Compound	Symmetry	Functional	Result
ZnTi3N2	P6_3/mmc, no. 194	r2SCAN meta-GGA	Zn 3d partial density of states at the Fermi level per eV per Zn atom 0.017; Ti 3d partial density of states at the Fermi level per eV per Ti atom 0.67; N 2p partial density of states at the Fermi level per eV per N atom 0.038
Sr2MgPd4Ge3	P-4m2, no. 115	r2SCAN meta-GGA	Sr 4d partial density of states at the Fermi level per eV per Sr atom 0.50; Pd 4d partial density of states at the Fermi level per eV per Pd atom 0.30; Ge 4s partial density of states at the Fermi level per eV per Ge atom 0.043; Ge 4p partial density of states at the Fermi level per eV per Ge atom 0.74
SrMn4S8	R-3m, no. 166	r2SCAN meta-GGA	Sr 4d partial density of states at the Fermi level per eV per Sr atom 0.13; Mn 3d partial density of states at the Fermi level per eV per Mn atom 0.60; S 3p partial density of states at the Fermi level per eV per S atom 0.38
MnIrZn2	Fm-3m, no. 225	r2SCAN meta-GGA	Mn 3d partial density of states at the Fermi level per eV per Mn atom 0.27; Ir 5d partial density of states at the Fermi level per eV per Ir atom 0.31; Zn 3d partial density of states at the Fermi level per eV per Zn atom 0.008
CaNiAlSi2	I-4m2	r2SCAN meta-GGA	Ca 3d partial density of states at the Fermi level per eV per Ca atom 0.25; Ni 3d partial density of states at the Fermi level per eV per Ni atom 0.34; Al 3p partial density of states at the Fermi level per eV per Al atom 0.073; Si 3p partial density of states at the Fermi level per eV per Si atom 0.20
Zr6IrPd5	Immm, no. 71	r2SCAN meta-GGA	Zr 4d partial density of states at the Fermi level per eV per Zr atom 1.27; Ir 5d partial density of states at the Fermi level per eV per Ir atom 0.32; Pd 4d partial density of states at the Fermi level per eV per Pd atom 0.30
Ca2Pd6P3	P-62m, no. 189	r2SCAN meta-GGA	Ca 3d partial density of states at the Fermi level per eV per Ca atom 0.16; Pd 4d partial density of states at the Fermi level per eV per Pd atom 0.18; P 3p partial density of states at the Fermi level per eV per P atom 0.25
Y4MnGe8	Pmm2, no. 25	r2SCAN meta-GGA	Y 4d partial density of states at the Fermi level per eV per Y atom 0.35; Mn 3d partial density of states at the Fermi level per eV per Mn atom 0.59; Ge 4s partial density of states at the Fermi level per eV per Ge atom 0.022; Ge 4p partial density of states at the Fermi level per eV per Ge atom 0.23